Calculated properties

LAK on r2SCAN geometries predicts that an In atom (with a share of the trapped electrons; neighbours O at 2.10, 2.13, 2.25 and 2.35 Å; nearest metal Ga at 2.65 Å; 1.73 Å from the defect) at an O vacancy with one H 2.6 Å away (charge -1; as H on metal; the missing O was bonded to 1 In, 1 Ga and 2 Zn; the metals nearest to the vacant site are Ga at 1.6 Å, In at 1.7 Å, Zn at 2.2 Å, Zn at 2.3 Å and Zn at 3.6 Å) in amorphous multicomponent oxide with In, Ga and Zn cations in a mole ratio of 2:1:1 (remark: such values missed their lab check, which had only other elements; a learned potential made the glass; metals trap two of the electrons, and in HSE06 such forms are almost never as stable as charge +1; the sign means little, as η is near 1) has a ¹¹⁵In quadrupolar coupling constant C_Q of -258 MHz and an EFG asymmetry parameter η of 0.89. rev-vdW-DF2//r2SCAN+rVV10 predicts that Hf(NMe2)4 adsorbed on hydroxylated tetragonal SrTiO3(001), SrO-ended, with 3.3 OH that bridge two Sr and 3.3 lattice OH per nm² (adsorbed without dissociation, 0.83/nm²) (remark: not checked against measurements; the real surface's reconstruction is left out; the surface is metastable, as it has a lower form; a bond of the surface opens) has an adsorption energy E$_{ads}$ (negative = exothermic) of -1.47 eV. LDA on r2SCAN+rVV10 geometries gives a short-circuited metal-insulator-metal stack (metal: Mo(110), insulator: wurtzite Al$_{0.67}$Sc$_{0.33}$N(0001)) (8 cation planes thick, ordered alloy with zigzag chains of the rarer cation, bcc Mo strained to fit the film, single domain, with Ga in place of all the outermost cations at its top interface, polarized away from the top interface) (remark: not checked against measurements; an interface reacted) an out-of-plane electric field E$_{film}$ (negative if opposed to the polarization P) of 4.4 MV/cm. r2SCAN molecular dynamics predicts that the B PKA in BN (hexagonal BN structure, bonded to 3 N, 192-atom cell at 0 K, at r2SCAN+rVV10's lattice, kicked about 3° off [11-20], 33° from pointing at a bonded neighbour, on a line that passes 0.1 Å from the B atom 2.5 Å ahead, one trajectory after a recoil of 81 eV) has a potential energy relative to the perfect crystal at 2.08 fs of 15.96 eV, a potential energy relative to the perfect crystal at 3.02 fs of 18.51 eV, a potential energy relative to the perfect crystal at 4.75 fs of 21.45 eV, a potential energy relative to the perfect crystal at 7.01 fs of 42.11 eV, a potential energy relative to the perfect crystal at 10.06 fs of 32.86 eV and a potential energy relative to the perfect crystal at 15.5 fs of 43.47 eV. rev-vdW-DF2 gives solid V(NMe2)4 (molecular solid, space group: P$\bar{1}$, formula units per primitive cell: 4) (remark: this method missed its lab check on differences between like compounds; this functional's sublimation energies depend on the pseudopotentials) a vibrationless sublimation energy Δ$_{sub}$E at 0 K of 87.3 kJ mol⁻¹, a Δ$_{sub}$H at 298 K of 83.1 kJ mol⁻¹ and an energy change upon gas-phase geometry optimization of a molecule extracted from the crystal of -2.4 kJ mol⁻¹. harmonic transition-state theory on optB88-vdW//rev-vdW-DF2 predicts that dmap elimination, SiI$_{3}$OCH(CH$_{2}$N(CH$_{3}$)$_{2}$)(CH$_{3}$)* → dmap* + SiI$_{3}$*, on Ni/Si-terminated NiSi(010) (b < a < c axis convention) (dmap: 1-dimethylamino-2-propoxide) (remark: the same calculation in rev-vdW-DF2 missed its lab check on barriers; an adsorbate has partly split; the path may rise further; it probably has a faster way to split; only an estimate, as no saddle converged) has a log10 of the reverse reaction rate per site in s⁻¹ at unit coverages and 300 °C of -2.5. PBE0-D3(BJ)/SMD//B3LYP-D4 gives Si–Si bond breaking in SiH$_{3}$–SiH$_{3}$ by the F⁻ ion in aqueous medium, a molecular cluster model of silicon (1 explicit waters beyond the reactants, c(etchant) = 1 mol/L, associative) (remark: this method missed its lab check; no saddle was found, so a constrained structure stands in for it; in ωB97M-V/SMD it lies below a neighboring minimum, so is no barrier from that side; with so few waters the separated reactants lie too high, so the etchant seems too reactive) a free energy of the second transition state (Si–Si bond breaking) with respect to the isolated reactants at 25 °C of 49.1 kJ mol⁻¹. r2SCAN+rVV10 predicts that one H2O molecule in a-LaAlO$_{3}$ (site of lowest insertion energy in one supercell, nearest atom of the unperturbed glass 2.27 Å from its center, tightest contact H–O 1.53 Å) (remark: not checked against measurements; a learned potential made the glass; for the intact gas, which may also react with the glass) has a solution energy (relative to the free gas, negative if bound) of -1.06 eV and a ZPE term in the dissolution energy of 0.11 eV. r2SCAN gives interfacial Ga in the Cu(111)/SiO$_{2}$(0001) coincidence interface (crystalline SiO$_{2}$, α-quartz structure, O-terminated) (one solute per 0.66 nm² of interface, lattice-matched at 4:1 surface cells with a 0° twist, mismatch strain of 2.8% and 2.8% taken up by SiO$_{2}$) (remark: this method missed its lab check; an idealized interface, with no sites tried inside the SiO2; the conductor would break within itself first; the bare oxygen-rich face may have a lower form) a Δ(2γ_int) per solute atom in the Rice-Wang model, solute on the Cu fracture surface (negative = embrittling) of -0.02 eV and a change in work of separation per unit area (solute on the Cu fracture surface) of 0.00 J/m^2. optB86b-vdW on r2SCAN geometries gives Pd migration by the vacancy mechanism in Ti2AlN [P63/mmc] (on Al's site, paired with a vacancy of Al) (remark: the same calculation in r2SCAN missed its lab check; diffusion in real samples may be far faster) an activation energy for diffusion including the vacancy formation energy relative to bulk aluminum of 3.95 eV. r2SCAN gives a Zn atom (bonded to 4 O at 1.91 to 2.10 Å) in amorphous indium zinc oxide with an atomic In:Zn ratio of 1:2 (pristine structure from quench run 4) (remark: such values missed their lab check; a learned potential made the glass) a ⁶⁷Zn quadrupole coupling constant (C_Q) of 21.3 MHz and an EFG asymmetry parameter η of 0.84. binary-encounter-Bethe (BEB) theory on G0W0 levels//ωB97X-D3(BJ) predicts that gaseous SbH2Me (name: dihydrido(methyl)antimony) (remark: not checked against measurements) has a total electron ionization cross section at 70 eV of 9.03 Å², a total electron ionization cross section at 100 eV of 8.36 Å², a total electron ionization cross section at 200 eV of 6.17 Å², a total electron ionization cross section at 500 eV of 3.42 Å² and a total electron ionization cross section at 1000 eV of 2.03 Å². ωB97M-V/SMD//B3LYP-D4 gives F⁻-induced Ge–O bond scission in the GeO$_{2}$ model cluster Ge(OH)$_{3}$-OGe(OH)$_{3}$ in water (without additional explicit water molecules, etchant 1 mol L⁻¹, associative route) (remark: this method missed its lab check; with so few waters the separated reactants lie too high, so the etchant seems too reactive) a G$_{rel}$ of the reactant complex (RC) at 25 °C, with the infinitely separated reactants set to zero of -58.5 kJ mol⁻¹, a Gibbs free energy change at 25 °C from the separated reactants to transition state 1 (Ge-F bond-forming step) of -55.6 kJ mol⁻¹, a ΔG$_{IM}$ relative to the sum of the isolated reactants (adduct intermediate, T = 25 °C) of -79.9 kJ mol⁻¹ and a relative free energy of the product complex (PC) at 25 °C, with the sum of the isolated reactants set to zero of -29.3 kJ mol⁻¹. PBEsol ΔSCF on HSE06 geometries gives a Si atom (bonded to 1 F at 1.59 Å, 1 O at 1.64 Å and 2 Si at 2.34 Å; bonded to the added F; 0.5 Å into the Si from the Si/SiO2 interface at the channel's upper face) at a Si dangling bond (backed by two Si and one O) with added F (charge 0; 0.2 Å into the amorphous SiO2 from the Si/SiO2 interface at the channel's upper face) in a stack of HfO2/nitrided SiO2 on Si(001) (remark: atoms' shifts narrowly missed their lab check; one small model of the interface; the frozen core made Si's shifts 12% too large in test molecules) a Si 2p BE shift vs. the same atom without the defect of 0.79 eV, a Si 2p initial-state shift referenced to the same atom without the defect of 0.64 eV and a Si 2p chemical shift due to final-state effects, relative to the same atom in the defect-free system of 0.15 eV. PBEsol on rescaled r2SCAN geometries gives one B atom captured by the C monovacancy in HfC [Fm$\bar{3}$m] (6-fold Hf-coordinated B, relative to the defect-free host, chemical potentials of α-rhombohedral B and pure C) (remark: not checked against measurements) an E$_{sol}$ (no ZPE) of 1.23 eV. HSE06-D3(BJ)//r2SCAN+rVV10 with a ωB97M-V cluster correction predicts that the reaction N-SiH2(NHtBu)* + NH2 → N-SiH2(NH2)* + NHtBu (ligand's substitution by a radical; following N-H* + SiH2(NHtBu)2 → N-SiH2(NHtBu)* + tBuNH2; the grafted Si is bonded to one NH of the surface) on β-Si3N4(0001) with 6.0 NH2 and 6.0 NH per nm² (1.50 nm² cell) (remark: not checked against measurements) has a reaction energy from separated reactants to separated products of -0.21 eV, a ΔE$_{rxn}$ from the separated reactants to the adsorbed products, prior to desorption of -0.59 eV and a desorption energy of the volatile product of 0.38 eV.